Simulation summary

Within r²SCAN with a full core hole, an O atom (neighbours Ga at 2.05 Å (which has 6 O), Zn at 2.05 Å (5 O), Ga at 2.09 Å (4 O), In at 2.15 Å (5 O); 2.85 Å from the defect) at an O vacancy (charge 0; the missing O was bonded to 2 Ga and 1 Zn; nearest metals Ga at 1.6 Å, Zn at 1.6 Å, Ga at 1.7 Å, Zn at 3.1 Å and In at 3.3 Å) in InGaZnO4 in the amorphous phase (broadened by 1 eV, energy scale aligned to the experimental peak of ZnO) (remark: not checked against measurements; a learned potential made the glass) is found to have a X-ray absorption cross-section σ at O K-edge peak 1 of 4 of 1.08 Mb, a peak absorption cross section at the oxygen K edge (2nd peak out of 4) of 0.76 Mb, a maximum cross-section of the 3rd of 4 peaks in the O K-edge absorption spectrum of 0.64 Mb and a σ_abs at the 4th of 4 O K-edge maxima of 0.39 Mb. Within r²SCAN+rVV10, a (11-20)-cut slab of B4 (wurtzite, P63mc) GaN with 8 cationic layers and vacuum on both sides (bare surfaces) (remark: not checked against measurements) is found to have an average bond length d_avg of surface N coordinated to 3 metal atoms of 1.87 Å and an average net atomic charge (Bader) of surface nitrogen with 3 cation neighbors of -1.53 e. Within RPBE//rev-vdW-DF2, the reaction Al(CH3)Cl2* → Al(CH3)Cl* + Cl* on Al-terminated RuAl(100) (remark: this method puts whole depositions too far uphill) is found to have an energy of reaction with all species adsorbed separately of 0.32 eV. Substitutional As on the Se site (AsSe) in 2H-MoSe2 (chemical potentials referenced to the elemental phases) was studied in rev-vdW-DF2 with HSE06 band edges (remark: not checked against measurements), where its E_form (E_F at midgap) equals 1.01 eV and its favored charge state for the Fermi level at the gap center equals -1 e. A C atom (bonded to 2 O and C) of intact adsorbed acetic acid on a-Al2O3 (7.2 OH/nm²) (0.90 nm⁻² coverage) was studied in HSE06 ΔSCF on r²SCAN+rVV10 geometries (remark: one small patch, and a learned potential made the glass; the surface is metastable, as it has a lower form; less sure, as electrons probably drifted into a level that the hole pulls down), where its C 1s XPS binding energy referred to the vacuum level of the surface before adsorption and calibrated to a single measured peak equals 295.46 eV. The band of the Si-H stretch of SiH bonded to three C (5 modes per cell) at the reacting site before the step Si-H* + HfCl4 → Si-HfCl3* + HCl on 4H-SiC(0001):H (1 H per top Si) (simulation cell of 1.0 nm²) was studied in r²SCAN+rVV10 (remark: not checked against measurements), where its IR intensity per cell with the field normal to the surface equals 82 km/mol. The band of the O-H stretch of OH bonded to Hf and Si (one mode per cell) at the reacting site before the step Hf-O-H* + SiCl4 → Hf-O-SiCl3* + HCl (earlier: HfCl4 binds at O-H and loses Cl as HCl, then H2O replaces the grafted group's Cl with OH, releasing HCl (three times)) on α-cristobalite SiO2(101) with a single-silanol density of 4.9 nm⁻² (simulation cell of 1.6 nm²) was studied in r²SCAN+rVV10 (remark: such values missed their lab check in r2SCAN+rVV10), where its harmonic wavenumber equals 3693 cm^-1, its Morse-estimated fundamental ν_01 equals 3501 cm^-1 and its harmonic freq. (deuterated, H → D) equals 2688 cm^-1. Within r²SCAN, an O vacancy defect (VO) in rutile SnO2 (charge 0, atom: Sn with 5 O at 2.07 to 2.08 Å, 2.0 Å from the defect) (remark: the vacancy's electrons may be shared out unevenly) is found to have a QTAIM atomic charge of Sn in the ground state of 2.12 e and a Δq_Bader(Sn) relative to the pristine bulk of -0.46 e. undoped tetragonal HfO2 (P42/nmc) with charge-uncompensated vacancies on 3.12% of O sites (epitaxially matched to polar-phase (111) at +2% in-plane biaxial strain, oriented to minimize its own energy, Hf32O62 cell) was studied in r²SCAN+rVV10 (remark: the tetragonal cell is distorted, and is tetragonal only on average), where its ECN(Hf) equals 6.2, its mean bond length at Hf sites equals 2.127 Å, its ECN(O) equals 3.3 and its mean bond length at O sites equals 2.129 Å. Within ωB97M-V/C-PCM//B3LYP-D4, the aqueous cleavage of the Si-O bond of Si(OH)2-O in the ring Si(OH)2O(SiH2O)4 (a cluster model of SiO2) by water (helped by H3PO4) (3 further explicit waters, etchant at 1 mol/L, associative path) (remark: this method missed its lab check; in ωB97M-V/SMD it lies below a neighboring minimum, so is no barrier from that side) is found to have a Gibbs free energy change from the isolated reactants to the second transition state (hydrogen transfer) at 25 °C of 91.8 kJ/mol. initially bare wurtzite ZnO(10-10) after substituting 2 Br for each of 4.5 O per nm² (cell area 1.34 nm²) was studied in r²SCAN+rVV10 (remark: a rebuilt layer, which a real surface needn't reach), where its q_Zn from Bader analysis before modification, averaged over surface Zn that will bond to 1 added Br equals 1.27 e, its final-state mean Bader charge of surface zinc bonded to 1 added Br equals 1.24 e, its mean interatomic distance, prior to modification, along the Zn–O back bonds that stay intact, for surface Zn binding 1 added Br equals 1.940 Å and its post-modification average Zn–O back-bond distance (unbroken bonds) at surface Zn sites with 1 added Br equals 1.949 Å. An H atom (neighbours Zn at 1.72 Å (which has 3 O), Zn at 1.72 Å (3 O), In at 2.34 Å (5 O); nearest O at 2.64 and 2.67 Å) at an O vacancy holding one H (charge +1; as H on metal; the missing O was bonded to 2 In and 2 Zn; nearest metals Zn at 1.8 Å, Zn at 1.9 Å, In at 2.2 Å, In at 2.6 Å and Ga at 3.4 Å) in amorphous In-Ga-Zn oxide (In:Ga:Zn = 2:1:2) was studied in LAK on r²SCAN geometries (remark: such values missed their lab check, which had only other elements; a learned potential made the glass), where its C_Q(²H) equals -0.041 MHz and its EFG asymmetry parameter η equals 0.82. Within r²SCAN, an O atom (bonded to 4 Zn; 3.96 Å from the defect) at interstitial H (charge +1; as a hydroxyl; nearest metals Zn at 2.4 Å, Zn at 2.6 Å, Zn at 2.6 Å, Zn at 3.0 Å and Ga at 3.0 Å) in amorphous Ga-Zn oxide (Ga:Zn = 1:5) (remark: such values missed their lab check; a learned potential made the glass) is found to have a ¹⁷O quadrupole coupling constant (C_Q) of -1.47 MHz and an EFG asymmetry parameter η of 0.76. A Si atom (in F3Si; bonded to 3 F, and to N of the surface) of reacted SiF4 (split into F3Si (on Al and N) and F (on Al)) on bare AlN(10-10) surface (1.08 nm⁻² coverage) was studied in PBEsol ΔSCF on r²SCAN+rVV10 geometries (remark: its lab check passed, but had no case like this; other products may be lower), where its Si 2p3/2 XPS binding energy referred to the vacuum level of the surface before adsorption and calibrated to a single measured peak equals 108.80 eV. the gas-phase reaction SiH3(NCO) → SiH3 + NCO was studied in a collision-limit estimate on r²SCAN-D4//PBE0-D3(BJ) (remark: not checked against measurements), where its maximum possible log10 k∞ at 200 °C, k∞ in s⁻¹ equals -33.2, its maximum possible log10 k∞ at 300 °C, k∞ in s⁻¹ equals -24.3 and its maximum possible log10 k∞ at 400 °C, k∞ in s⁻¹ equals -18.0. the orthorhombic IrSi (111) surface (Pnma) (outer planes as cut: Si/Ir/Ir/Si at depths of 0.0/0.8/1.1/1.9 Å, axes: 5.6 × 3.3 × 6.3 Å) was studied in optB88-vdW//rev-vdW-DF2 (remark: not checked against measurements; the surface reconstructs far from this termination), where its surface energy per unit area equals 2.25 J m-2. The reaction Hf* + 4 F* + 3 HBr(g) → HfFBr3(g) + 3 HF(g) at the added Hf atom (originally bonded to 6 F) on HfF4(100) with a single HfF4 unit added (cell area 1.52 nm²) was studied in HSE06-D3(BJ)//r²SCAN+rVV10 (remark: r2SCAN+rVV10 missed its lab check on which materials etch), where its overall reaction energy per removed atom equals 2.01 eV. Substitutional H on the As site (HAs) in zinc-blende GaAs (under the most favourable growth conditions for the dopant, Δμ_H = -0.71 eV and Δμ_As = -0.9 eV relative to the elemental phases) was studied in r²SCAN with HSE06 band edges (remark: not checked against measurements), where its formation energy in the +2 charge state with the Fermi level at the valence band maximum equals 2.18 eV, its formation energy in the +1 charge state with the Fermi level at the valence band maximum equals 2.84 eV, its formation energy in the 0 charge state with the Fermi level at the valence band maximum equals 3.16 eV, its formation energy in the -1 charge state with the Fermi level at the valence band maximum equals 4.28 eV, its formation energy in the -2 charge state with the Fermi level at the valence band maximum equals 5.21 eV and its formation energy in the -3 charge state with the Fermi level at the valence band maximum equals 6.98 eV. Within r²SCAN-D4//ωB97X-D3(BJ), gaseous GeF(dmamp) (name: (1-dimethylamino-2-methyl-2-propoxo)fluorogermanium) (remark: not checked against measurements) is found to have a vertical ionisation energy (VIE) of 8.42 eV and an adiabatic ionisation potential (AIP) of 7.88 eV. oxygen vacancy (V_O) in amorphous indium zinc oxide with In:Zn = 1:5 was studied in HISS (remark: a learned potential made the glass; not checked against measurements), where its std. dev. over samples of the long-range hopping barrier from the deepest site, charge +2 equals 0.24 eV. Al(CH3)3Cl* + Rh(PF3)2* → Rh(CH3)(PF3)2* + Al(CH3)2Cl* on Rh(111) was studied in harmonic transition-state theory on optB88-vdW//rev-vdW-DF2 (remark: the same calculation in rev-vdW-DF2 missed its lab check on barriers; a lower path, on which other bonds change too, may exist; only an estimate, as no saddle converged), where its 300 °C reverse rate constant per site at unit coverages, log10(k/s⁻¹) equals -0.6. An interstitial N atom (N_i) in monoclinic ZrHfO4 (Pc) (polar orthorhombic phase, Hf and Zr in alternate (001) planes, charge 0, spin 1/2, about C1 symmetry, nucleus: Zr with 7 O at 2.02 to 2.25 Å and 1 N at 2.89 Å, 2.89 Å from the atom with the most spin) was studied in HSE (remark: the isotropic part lacks core polarization), where its axial hyperfine parameter b of ⁹¹Zr (defined by A∥ = a + 2b) equals -1.70 MHz. Within r²SCAN, a self-supporting film (orientation (010), thickness 0.18 nm) of orthorhombic Ni2Si (Pnma) (1 monolayer) (remark: not checked against measurements; magnetic here, unlike the bulk, perhaps spuriously) is found to have an excess energy with respect to bulk at 0 K of 1.456 eV/atom and an excess energy per unit nominal surface area at 0 K of 2.02 J m-2. gaseous W(vinyl)F5⁻ (doublet, anion of: pentafluoro(vinyl)tungsten) was studied in ωB97X-D3(BJ), where its Hirshfeld charge q(W) equals 0.67 e, its total Hirshfeld charge on the vinyl (C2H3) moiety equals -0.35 e, its lowest Hirshfeld (stockholder) charge at any one fluorine centre equals -0.33 e, its most positive Hirshfeld charge on a single F atom equals -0.22 e, its net Hirshfeld spin population at the W site equals 0.75 and its vinyl ligand spin population (Hirshfeld analysis) equals 0.08.